Simulation summary

## Ba3Sr4IClF12 (P-6)
r2SCAN results
E_f: -3.9 eV atom⁻¹

## SrZr3C2N2 (R-3m, rhombohedral), (01-18)-oriented surface
r2SCAN results
surface energy per unit area: 1.2 J/m²

## Bi3SbO8 (P-1, triclinic)
HSE06 results
E_f: -1.1 eV atom⁻¹

## MgP4O11 (magnesium ultraphosphate) (P-1, triclinic)
HSE06 results
computed E_gap: 7.4 eV